{"compound": "In₂ZnSnN₄", "space_group": "Pm", "method": "HSE06", "computed smallest direct gap [eV]": 0.590}
{"compound": "Zn4PbGeO8", "space_group": "F-43m", "method": "r²SCAN+rVV10", "computed smallest direct gap [eV]": 0.761}
{"compound": "LaBrClI", "space_group": "Pm", "system": "under +3.38% shear between [100] and [010]", "method": "HSE06", "computed smallest direct gap [eV]": 3.911, "energy relative to the unstrained cell [meV/atom]": 2.305, "shear stress [GPa]": 0.674}
{"compound": "Cd₅SSe₄", "space_group": "R3m", "method": "HSE06", "computed smallest direct gap [eV]": 1.511, "hole mass (harmonic mean over directions) [m_e]": 0.300}
{"compound": "MgO", "space_group": "Fm-3m", "system": "-0.8% uniaxial strain along [110]", "method": "HSE06", "computed smallest direct gap [eV]": 6.571, "measured": "unstrained MgO (Fm-3m): band gap = 7.7 eV (direct, optical)"}
{"compound": "Ga₃Al₂BAs₆", "space_group": "P3m1", "system": "+1.6% biaxial strain parallel to (0001), zero out-of-plane strain", "method": "CAM-B3LYP", "computed smallest direct gap [eV]": 3.166, "energy relative to the unstrained cell [meV/atom]": 6.771, "mean in-plane stress, positive in tension [GPa]": 3.070}
{"compound": "Au2SiS3", "space_group": "Cc", "method": "HISS+SOC", "computed smallest direct gap [eV]": 3.370, "hole mass (harmonic mean over directions) [m_e]": 0.685}
{"compound": "Cd₂SeTe", "space_group": "I4̄2d", "system": "under 0.5 GPa pressure", "method": "RS-DDH", "computed smallest direct gap [eV]": 1.446}